With DFT (r2SCAN), we obtain for CoAgF6 [#2] a mean free path above which phonons carry half of the heat at room temperature (Boltzmann transport, r²SCAN) of 14.6 nm and a four-phonon contribution to the total scattering rate of heat-carrying phonons at room temperature (BTE, r2SCAN) of 16.8 %.
With r2SCAN+rVV10, we obtain for niobium trisulphide-HP a volume of 19 Å^3/atom.
With DFT (r2SCAN), we obtain for L21 FeRu2Si a density ρ of 9.38 g/cm³, a decomposition energy (negative if stable) of -75 meV/atom, a cohesive energy of the solid of 5.94 eV per atom and a density of states at the Fermi level of 0.51 per eV per atom.
With DFT (r2SCAN), we obtain for Bi2MgO6 [P42/mnm] a largest principal value of the r2SCAN BTE lattice thermal conductivity tensor at room temperature of 13.86 W/(m·K).